Computed values

formula	system	theory	remark	total magnetization of the cell [μ_B]
Ta3CrSe8	As_Se defect (site 3 of 4) in a sheet, 1 in 24	DFT-r2SCAN	doubtful	4.484